First-principles data

Y3RhIr2 (P4/mmm) was studied in DFT (r2SCAN), where its NN Y–Ir separation equals 2.95 Å and its NN Y–Rh separation equals 2.96 Å. Within r2SCAN+U, Mn3SiS2F6 (C2, No. 5) is found to have a shear modulus G of 21.3 GPa, a modulus of elasticity of 57.5 GPa, a negative ratio of transverse to axial strain of 0.35, a volumetric mass density of 3.61 g cm⁻³, a hydrostatic bulk modulus of 62.6 GPa and a universal anisotropy index A^U of 2.4. Within DFT (r2SCAN), Heusler SnPd2Sc (Fm-3m, No. 225) is found to have a mean net atomic charge of Sc from Bader analysis of 1.63 e, a mean net atomic charge of Pd from Bader analysis of -0.90 e and a mean net atomic charge of Sn from Bader analysis of 0.17 e. Within DFT (r2SCAN), SrNb2O11P2 (R-3m, No. 166) is found to have a hydrostatic bulk modulus of 88.0 GPa. Cu2SbTe2 (P63/mmc, No. 194) was studied in r2SCAN+rVV10, where its incompressibility equals 47 GPa. RbTlMoS4 (Cmcm) was studied in r2SCAN+rVV10 shifted to the HSE06 gap, where its static index of refraction (electronic only) equals 2.59, its ε∞ equals 6.72, its refractive index at a wavelength of 589 nm equals 3.00, its optical birefringence (λ → ∞) equals 0.051, its birefringence at 589 nm equals 0.321 and its direct absorption onset at α = 1 μm⁻¹ equals 1.66 eV. Within DFT (r2SCAN), Be2Lu3Si4 (C2/m, No. 12) is found to have a mean net atomic charge of Lu from Bader analysis of 1.56 e, a mean net atomic charge of Be from Bader analysis of 1.24 e and a mean net atomic charge of Si from Bader analysis of -1.79 e. Within r2SCAN+rVV10, LiNH11B3 (Cc, No. 9) is found to have a mean net atomic charge of Li from Bader analysis of 0.89 e, a mean net atomic charge of B from Bader analysis of 1.40 e, a mean net atomic charge of N from Bader analysis of -1.20 e and a mean net atomic charge of H from Bader analysis of -0.35 e. monocalcium gallate (Pbcm, No. 57) was studied in DFT (r2SCAN), where its electron effective mass along c equals 0.30 m0, its electron m* (∥ a) equals 0.34 m0 and its electron m* (∥ b) equals 0.36 m0. Sc5CSe5 (C2/m, No. 12) was studied in DFT (r2SCAN), where its ε2^inter(3 eV) equals 8.8 and its ε2^inter(5 eV) equals 8.1. Within r2SCAN+rVV10, PuLiRbCl6 (P-31c, No. 163) is found to have a magnetic polarization J of 0.17 T. Within r2SCAN+rVV10, In3AgAs2S2 (P-4m2, No. 115) is found to have an incompressibility of 61 GPa. Within r2SCAN+rVV10, CsCeS2F (P21/m) is found to have an elastic constant C44 of 16.4 GPa, an elastic constant C55 of 4.0 GPa, an elastic constant C66 of 13.7 GPa, an elastic constant C15 of 3.6 GPa, an elastic constant C25 of 1.1 GPa and an elastic constant C35 of -0.5 GPa. PuMnMg2O6 (R3, No. 146) was studied in r2SCAN+U, where its mean Mg Bader volume equals 4.7 Å^3, its mean Mn Bader volume equals 7.0 Å^3, its mean Pu Bader volume equals 15.8 Å^3 and its mean O Bader volume equals 13.3 Å^3. Within DFT (r2SCAN), SnSiF6 (Fm-3m) is found to have a mean net atomic charge of Sn from Bader analysis of 1.78 e, a mean net atomic charge of Si from Bader analysis of 3.42 e and a mean net atomic charge of F from Bader analysis of -0.87 e. Within DFT (r2SCAN), Cu3RhSr2 (Fmmm, No. 69) is found to have a mean Sr Bader volume of 19.4 Å^3, a mean Rh Bader volume of 28.3 Å^3 and a mean Cu Bader volume of 21.4 Å^3.